B2MnO6Zr (space group R-3) | r2SCAN+U | electron occupation of the 3d subshell per manganese atom 5.1 | centroid of the occupied Mn 3d PDOS (E_VBM = 0) -2.03 eV | electron occupation of the 4d subshell per zirconium atom 1.7 | centroid of the occupied Zr 4d PDOS (E_VBM = 0) -4.75 eV | electron occupation of the 2p subshell per boron atom 1.0 | centroid of the occupied B 2p PDOS (E_VBM = 0) -5.65 eV
BrClI2 (space group Cmc2_1) | r2SCAN+rVV10 shifted to the HSE06 gap | a-axis refractive index at 589 nm 1.71 | refractive index nb at 589 nm 2.70 | real part of the refractive index for E ∥ c at 589 nm 3.28